Calculated properties

## monoclinic lithium barium orthophosphate
PBE results
net magnetic moment: 0.0 μB per atom